Calculated properties

- Rh5AgZn6 [Immm, orthorhombic]: r²SCAN interband ε2 (3 eV) 9.8, interband ε2 (5 eV) 7.3
- CuSe2O5 [C2/c, monoclinic]: r²SCAN+rVV10 electron effective mass 7.00 m_e
- Y5Si4 [P2_1/c, monoclinic]: r²SCAN bulk modulus 76 GPa
- MgIrIn [Pmmm, orthorhombic]: r²SCAN field gradient Vzz (Mg) 3.76 ×10²¹ V/m², field gradient's asymmetry (Mg) 0.67, quadrupole coupling size (Mg) 18.1 MHz, highest NQR line (Mg) 5.07 MHz, field gradient Vzz (In) 31.0 ×10²¹ V/m², field gradient's asymmetry (In) 0.75